Calculated properties

r²SCAN+rVV10 run on scandium-doped wurtzite GaN (33.3% of cation sites), stress-free, one quasi-random Ga32Sc16N48 cell (remark: this method missed its lab check) finished: ε∞ (E ⊥ c) = 5.75, ε∞ (E ∥ c) = 5.92
HSE run on diamond cubic Si (space group Fd-3m), Au on Si's site, net spin 1 μB at charge 0 and 0 μB at charge -1 (remark: the spin is unsure) finished: (0/−) acceptor level above the valence band = 0.61 eV, (0/−) acceptor level below the conduction band = 0.53 eV [measured: Si (Fd-3m): defect level above the valence band 0.57 eV (for Au, acceptor), defect level below the conduction band 0.54 eV (for Au, acceptor, Au0/Au-)]
r²SCAN ΔSCF on r²SCAN+rVV10 geometries run on amorphous Al2O3 with 7.2 F per nm², surface Al atom (bonded to 3 O and F, and to F of the adsorbate; 3.2 Å below the adsorbate-free surface's top heavy atom) beside reacted XeF2 (split into Xe (with no bond to the surface) and 2 × F (on Al)), coverage 0.90 per nm² (remark: its lab check passed, but had no case like this; one small patch, and a learned potential made the glass; the surface is metastable, as it has a lower form; other products may be lower) finished: aluminum 2p3/2 core-electron binding energy shift (ΔCEBE) from the same level in the substrate = 1.03 eV, initial-state Al 2p3/2 chemical shift referenced to the substrate signal = 0.73 eV, Al 2p3/2 final-state shift vs. the substrate line = 0.30 eV
PW6B95-D3(BJ)//ωB97X-D3(BJ) run on reactant complex of the gas-phase reaction HN(CH3)2 + Si(OH)(OSiH3)3 → H2O + Si(OSiH3)3(N(CH3)2), singlet; second reactant: a molecular model of a lone silanol; surface modeled: silica (remark: not checked against measurements) finished: enthalpy relative to the separated reactants at 298 K = -29.8 kJ/mol
GGA-PBEsol run on the 180° domain wall on (10-10) in wurtzite BeO, the zigzag inversion boundary IDB* (remark: not checked against measurements) finished: E_DW = 222.7 mJ/m², energy barrier for domain-wall motion by one step, per unit area = 485.9 mJ/m², polarization difference across the domain wall = 247.4 μC cm⁻²
HSE run on β-Si3N4 (space group P63/m), Al on Si's site next to a vacancy of N, in its lowest form at each charge (remark: not checked against measurements) finished: hydrostatic strain-induced shift in formation energy for charge state q = +2 at ΔV/V = -1.5%, with E_F at the valence band maximum = 225 meV, hydrostatic strain-induced shift in formation energy for charge state q = +2 at ΔV/V = +1.5%, with E_F at the valence band maximum = -236 meV, change in defect formation energy at -2% biaxial strain in the (001) plane for charge state +2, with the Fermi level at the VBM = 543 meV, change in defect formation energy at +2% biaxial strain in the (001) plane for charge state +2, with the Fermi level at the VBM = -780 meV, E_form(ε = -1%) − E_form(ε = 0), uniaxial σ ∥ [100], q = +2, E_F = E_V, lowest-energy orientation = 60 meV, E_form(ε = +1%) − E_form(ε = 0), uniaxial σ ∥ [100], q = +2, E_F = E_V, lowest-energy orientation = -140 meV
ωB97M-V//ωB97X-D3(BJ) run on gas-phase dissociative ionization e⁻ + Zn(OMe)2 → Zn(OMe)⁺ + OCH3 + 2 e⁻ (remark: not checked against measurements) finished: thermochemical reaction threshold ΔE(0 K) = 11.89 eV
CCSD(T)//ωB97X-D3(BJ) run on gas-phase dissociative electron attachment e⁻ + SbMe2(SMe) → SbMe2 + SMe⁻ (remark: not checked against measurements) finished: thermochemical reaction threshold ΔE(0 K) = 0.74 eV
r²SCAN run on diamond (carbon), B_C-H_i, charge 0, C1 but nearly Cs symmetry, atom: the defect's H, with 1 C and 1 B as neighbours finished: highest single-atom vibrational wavenumber with all other atoms frozen = 2726 cm⁻¹, Einstein wavenumber along the intermediate principal axis (all other atoms fixed) = 2046 cm⁻¹, Einstein-oscillator wavenumber ν̃_E for one atom vibrating along its axis of smallest force constant in an otherwise rigid lattice = 679 cm⁻¹
r²SCAN+rVV10 run on bare Ru(0001), reaction Ta(NMe2)5 → Ta(NMe2)4* + NMe2* (Ta(NMe2)5 = pentakis(dimethylamido)tantalum) at a full inhibitor layer of acetylacetone (enol) (bound by Hacac → C5H7O2* + ½ H2; 2.5 per nm²), less one molecule per cell,, 1.57 nm² cell finished: Bader charge on the reacting Ru atom in the transition state = 0.12 e, Bader charge on the reacting Ta atom in the transition state = 2.53 e, Bader charge on the reacting N atom in the transition state = -1.09 e
transition-state theory on HSE06-D3(BJ)//r²SCAN+rVV10 run on otherwise clean Si(001)-2×1, with its top two layers of Ge, reaction H* + H* → H2(g) (recombinative desorption) at the two atoms of one dimer (Ge-H and Ge-H), 2.36 nm² cell (remark: r2SCAN+rVV10 missed its lab check on barriers; a higher saddle may lie on the way; other bonds change too; the surface rearranged as it relaxed) finished: log10 k (k in s⁻¹) at 400 °C = -0.7, log10 k (k in s⁻¹) at 600 °C = 2.6, log10 k (k in s⁻¹) at 800 °C = 4.7, log10 k (k in s⁻¹) at 1000 °C = 6.1
PBEsol ΔSCF on r²SCAN geometries run on amorphous HfO2 capacitor with TaN(001) electrodes, Hf atom (bonded to 7 O at 2.01 to 2.71 Å and 1 N at 2.63 Å; 2.8 Å into the amorphous HfO2 from the electrode's outer plane) in a stack (remark: atoms' shifts narrowly missed their lab check; one small model of the interface; a final state screened by an electron from the metal, up to 1 eV under the poorly screened one; the oxide's binding energies are probably too high) finished: Fermi-referenced Hf 4f binding energy of the solid minus the vacuum-referenced value for HfF4 gas = -7.77 eV
r²SCAN+rVV10 run on B3-type GaN with cation-site occupancies of 8.33% Ca and 4.17% Ta, stress-free, one quasi-random Ga42Ca4Ta2N48 cell finished: Q_Bader(Ga), mean = 1.64 e, Q_Bader(Ta), mean = 2.49 e, Q_Bader(Ca), mean = 1.44 e, Q_Bader(N), mean = -1.66 e
PBEsol ΔSCF on r²SCAN geometries run on quartz (silica) (space group P3221, trigonal), Ge_Si-Sn_Si, charge 0, atom: Sn with 4 O at 1.91 to 1.92 Å, part of the defect (remark: such values missed their lab check, which had only other elements) finished: Sn 3d core-level shift with respect to Sn_Si in the 0 charge state = -0.05 eV
PBE0-D3(BJ)//ωB97X-D3(BJ) run on Al(allyl)(g) + e⁻ → Al(g) + allyl⁻(g) (remark: not checked against measurements) finished: thermochemical reaction threshold ΔE(0 K) = 2.22 eV
transition-state theory on optB88-vdW//r²SCAN+rVV10 run on Cu2O(100) slab with 5.6 bridge-bonded OH per nm² (native Cu oxide model), reaction O-H* + Ru(cymene)(chd) → O-Ru(cymene)(chd·H)* (Ru(cymene)(chd) = (1,3-cyclohexadiene)(p-cymene)ruthenium), 1.43 nm² cell, gas at 10 Pa (remark: r2SCAN+rVV10 missed its lab check on sticking probabilities; a lower path may exist; crowded by its periodic images; the product can fall back, so it assumes a further step that takes 1 s) finished: lg(r_net / s⁻¹) per site, competing pathways excluded, T = 150 °C = -11.8, lg(r_net / s⁻¹) per site, competing pathways excluded, T = 250 °C = -12.0, lg(r_net / s⁻¹) per site, competing pathways excluded, T = 350 °C = -12.8, lg(r_net / s⁻¹) per site, competing pathways excluded, T = 450 °C = -13.3
LAK on r²SCAN geometries run on amorphous Ga-Zn oxide (Ga:Zn = 5:1), O atom (bonded to 2 Ga and 1 Zn; 3.19 Å from the defect) at an O vacancy holding one H (charge -1; as H on metal; the missing O was bonded to 2 Ga and 1 Zn; nearest metals Ga at 1.2 Å, Ga at 1.8 Å, Zn at 2.5 Å, Ga at 3.3 Å and Ga at 3.3 Å) (remark: such values missed their lab check; a learned potential made the glass; metals trap two of the electrons, and in HSE06 such forms are almost never as stable as charge +1) finished: ¹⁷O C_Q = 5.27 MHz
scalar-relativistic r²SCAN run on free pair of neutral cadmium and bismuth atoms, lowest electronic state found finished: energy of the next electron configuration found above the lowest at 1.2 Å separation = 0.94 eV, energy of the next electron configuration found above the lowest at 1.3 Å separation = 0.08 eV, energy of the next electron configuration found above the lowest at 1.4 Å separation = 0.74 eV, energy of the next electron configuration found above the lowest at 2 Å separation = 0.94 eV, energy of the next electron configuration found above the lowest at 2.2 Å separation = 0.45 eV, energy of the next electron configuration found above the lowest at 2.4 Å separation = 0.05 eV
HSE06 on r²SCAN geometries run on amorphous indium zinc oxide with an atomic In:Zn ratio of 1:5, O atom (bonded to 1 In and 3 Zn; 2.75 Å from the defect) at an O vacancy holding two H (charge 0; as two H on metals; the missing O was bonded to 1 In and 3 Zn; nearest metals Zn at 2.0 Å, Zn at 2.1 Å, In at 2.4 Å, Zn at 2.6 Å and Zn at 2.6 Å) (remark: such values missed their lab check; a learned potential made the glass) finished: ¹⁷O C_Q = 3.20 MHz
a collision-limit estimate on r²SCAN-D4//PBE0-D3(BJ) run on gas-phase reaction InEt3 → InEt2 + Et (remark: not checked against measurements) finished: log10 of an upper bound on the high-pressure rate constant in s⁻¹ at 200 °C = -3.0, log10 of an upper bound on the high-pressure rate constant in s⁻¹ at 300 °C = 1.0, log10 of an upper bound on the high-pressure rate constant in s⁻¹ at 400 °C = 3.9
HSE run on Zn and Si co-doped wurtzite AlN (16.7% and 16.7% of cation sites, respectively), stress-free, one quasi-random Al32Zn8Si8N48 cell (remark: the same calculation in r2SCAN+rVV10 missed its lab check) finished: kt2 (electromechanical coupling) = 4.2 %
DLPNO-CCSD(T)/CBS//B3LYP-D4 plus ωB97M-V/SMD solvation run on reaction HF + GeH2(OH)(GeH3) → GeH4 + GeH2F(OH) in aqueous solution, undissociated molecules at 1 mol/L in pure water, no explicit solvent (remark: checked against only a few measurements; the continuum hydrates HF too weakly) finished: ΔG of reaction (25 °C) = -41.9 kJ/mol
rev-vdW-DF2 run on NH2N_ads on iridium (211) finished: net Bader charge of the adsorbate = -0.22 e, work-function difference between the surface with and without the adsorbate, one adsorbate per 1.09 nm² = -0.76 eV, highest harmonic vibrational frequency of the adsorbate = 3494 cm⁻¹
PBEsol on rescaled r²SCAN geometries (VASP) run on hexagonal silicon carbide (SiC) (space group P63mc, hexagonal), H interstitial at the (4,4) quadruple Shockley stacking fault on the (0001) plane, 4H polytype, Zhdanov numbers counted towards the Si face, charge +1 (remark: not checked against measurements; a relaxation didn't converge; uncertain by about 0.01 eV from the potential step across the fault) finished: energy of segregation from the guest's lower-energy side of the polar fault to its preferred site within or next to the fault (negative when bound) = 0.067 eV
ωB97X-D3(BJ) run on gaseous TiCp2Me2⁻, doublet, anion of: bis(cyclopentadienyl)dimethyltitanium finished: zero-point energy = 6.512 eV
r²SCAN run on amorphous InGaZnO_x (In/Ga/Zn molar ratio 4/2/3), 32 In atoms, defect-free, quenched sample 4 (remark: not checked against measurements; a learned potential made the glass) finished: mean initial-state ΔE_B(In 1s) for the 14 sites with In–O coordination number 5 (zero at the mean of all In sites) = 0.06 eV, mean initial-state ΔE_B(In 1s) for the 17 sites with In–O coordination number 6 (zero at the mean of all In sites) = -0.09 eV
scalar-relativistic CCSD(T) run on free pair of neutral beryllium and lutetium atoms, lowest electronic state found, head-on collision, by centre-of-mass energy (remark: not checked against measurements) finished: internuclear separation at closest approach for E = 1 eV = 2.020 Å, internuclear separation at closest approach for E = 30 eV = 1.064 Å, internuclear separation at closest approach for E = 100 eV = 0.794 Å, internuclear separation at closest approach for E = 300 eV = 0.572 Å, internuclear separation at closest approach for E = 1000 eV = 0.3811 Å, internuclear separation at closest approach for E = 3000 eV = 0.2441 Å
HISS run on interstitial H in amorphous In-Sn oxide (In:Sn = 9:1), 153-atom sample no. 5 (remark: a learned potential made the glass; the activation energy is too high, to judge by measurements) finished: percolation threshold energy for long-range hopping above the most stable site, charge state +1 = 1.09 eV
r²SCAN on HSE06 geometries run on polar orthorhombic hafnium oxide (space group Pca21, orthorhombic), V_O-V_O, charge -1, spin 1/2, on the O site with 4 Hf at a mean 2.18 Å and the O site with 4 Hf at a mean 2.18 Å, about C1 symmetry, nucleus: Hf with 7 O at 2.03 to 2.26 Å, 3.48 Å from the atom with the most spin (remark: hardly checked against measurements for such a metal; this charge is never the stable one; the electron may be partly the host's own; the orbital term is left out, and may be large; the isotropic part lacks core polarization) finished: ¹⁷⁷Hf Fermi contact hyperfine interaction = 10.7 MHz, axial part (A∥ − A_iso)/2 of the ¹⁷⁷Hf hyperfine tensor = -0.41 MHz
r²SCAN + a Boltzmann size-effect model run on hcp Ca (space group P63/mmc), (11-20) top surface, current in that plane and perpendicular to [0001], single crystal with fully diffuse surfaces (remark: not checked against measurements) finished: square-wire resistivity at 295 K and 5 nm linewidth = 41.8 micro-ohm cm, square-wire resistivity at 295 K and 10 nm linewidth = 25.9 micro-ohm cm, square-wire resistivity at 295 K and 20 nm linewidth = 17.5 micro-ohm cm
LAK on r²SCAN geometries run on amorphous phase of InGaZnO4 (3 K/ps quench), O atom (bonded to 2 In and 1 Ga; 3.55 Å from the defect) at interstitial H (charge +1; as a hydroxyl; nearest metals Zn at 2.4 Å, In at 2.6 Å, In at 2.7 Å, In at 2.8 Å and In at 2.8 Å) (remark: such values missed their lab check; a learned potential made the glass) finished: ¹⁷O C_Q = 5.58 MHz
HSE run on monoclinic zirconia (space group P21/c, monoclinic), Os_Zr defect, net spin 2 μB at charge 0 and 1 μB at charge -1 (remark: such values missed their lab check) finished: reorganisation energy λ for q = 0, starting at the q = -1 equilibrium geometry = 0.84 eV, Huang–Rhys factor in charge state 0, starting from the geometry of charge state -1 = 15, effective phonon energy ħΩ in charge state 0, along the 0/-1 configuration coordinate = 48 meV, reorganisation energy λ for q = -1, starting at the q = 0 equilibrium geometry = 0.84 eV, Huang–Rhys factor in charge state -1, starting from the geometry of charge state 0 = 15, effective phonon energy ħΩ in charge state -1, along the 0/-1 configuration coordinate = 46 meV